First-principles data

Crystal & System & Method & Remark & Energy of the vertical +1 → 0 charge transition level measured from the valence band edge of amorphous HfO$_2$ [eV] & E(q = 0, geometry of q = +1) − E(q = 0, relaxed geometry) [eV] & Configuration coordinate displacement ΔQ for the +1/0 transition [amu^½ Å] \\
\hline
O_i near the a-HfO$_2$/a-Al$_2$O$_3$ interface & interface 2, depth 4.4 Å into a-HfO$_2$, CN(Hf) = 1 and CN(O) = 2 for charge +2, CN(Hf) = 3 for charge -2 & hybrid DFT (HSE06) & one site in one model; the glass itself may hold the carrier; this method missed its lab check; includes rebonding & 2.58 & 1.86 & 12.8 \\